First-principles data

trimolybdenum silicide (Pm-3n), Au_{Mo} defect, rich limits set by the pure elements or spontaneous vacancies, ignoring other compounds by DFT (r2SCAN) (remark: not checked against measurements) -> solution energy (Mo-rich, Au from bulk Au) 2.93 eV, solution energy (Si-rich, Au from bulk Au) 2.49 eV